Task: estimate the PET-MAD-S 1.6 (machine-learned potential) result for mitrofanovite Pt3Te4(11-20) surface (6.0 Å film).
Answer: surface energy 0.94 J/m2